Simulation summary

Rb2Pd3Se4 in Fddd, Rb vacancy, in the growth that favours it most / r²SCAN+rVV10 with HSE06 band edges / defect formation energy at the valence band maximum (q = 0) 0.69 eV / defect formation energy at the valence band maximum (q = -1) 1.11 eV
SiAsTe3 in R-3, N on Te's site, in the growth that favours it most / r²SCAN+rVV10 with HSE06 band edges / defect formation energy at the valence band maximum (q = 0) 3.42 eV / defect formation energy at the valence band maximum (q = -1) 3.43 eV
Dy3AgGeS7 in P63, Ge vacancy, in the growth that favours it most / r²SCAN with HSE06 band edges (remark: further charges may be stable) / defect formation energy at the valence band maximum (q = +2) 0.45 eV / defect formation energy at the valence band maximum (q = +1) 1.61 eV / defect formation energy at the valence band maximum (q = 0) 2.68 eV / defect formation energy at the valence band maximum (q = -1) 4.38 eV / defect formation energy at the valence band maximum (q = -2) 5.33 eV / defect formation energy at the valence band maximum (q = -4) 8.70 eV
MgZnS2 in Pmc21, Zn on Mg's site, in the growth that favours it most / r²SCAN with HSE06 band edges / defect formation energy at the valence band maximum (q = +2) 0.55 eV / defect formation energy at the valence band maximum (q = 0) -0.01 eV
Bi2In4S9 in P-3c1, interstitial S, in the growth that favours it most / r²SCAN with HSE06 band edges (remark: further charges may be stable) / defect formation energy at the valence band maximum (q = +4) -0.70 eV / defect formation energy at the valence band maximum (q = +3) -0.24 eV / defect formation energy at the valence band maximum (q = +2) -0.34 eV / defect formation energy at the valence band maximum (q = +1) 0.51 eV / defect formation energy at the valence band maximum (q = 0) 0.96 eV / defect formation energy at the valence band maximum (q = -1) 3.23 eV
HfK2H6 in P-62m, Al_Hf defect, μi fixed by the host's decomposition phases / r²SCAN with HSE06 band edges / defect formation energy at the valence band maximum (q = +3) -1.13 eV / defect formation energy at the valence band maximum (q = +2) 0.70 eV / defect formation energy at the valence band maximum (q = +1) 0.70 eV / defect formation energy at the valence band maximum (q = 0) 4.26 eV / defect formation energy at the valence band maximum (q = -1) 6.87 eV
ordered In0.875Al0.125As in F-43m, Va_As defect, crystallographic site 16e at (0.88, 0.88, 0.88), synthesis conditions most favoring the defect / r²SCAN+rVV10 with HSE06 band edges (remark: further charges may be stable) / defect formation energy at the valence band maximum (q = +3) 1.61 eV / defect formation energy at the valence band maximum (q = +2) 1.76 eV / defect formation energy at the valence band maximum (q = +1) 1.25 eV / defect formation energy at the valence band maximum (q = 0) 1.95 eV
InCdSbTe in R3m, Mg_In defect, under the most favorable growth conditions for the defect / r²SCAN+rVV10 with HSE06 band edges / defect formation energy at the valence band maximum (q = 0) 1.06 eV / defect formation energy at the valence band maximum (q = -1) 1.09 eV